Computed values

Calculations on ScHf3N4 [Pm-3m] with DFT (r2SCAN) yield a formation energy of -2.01 eV/atom.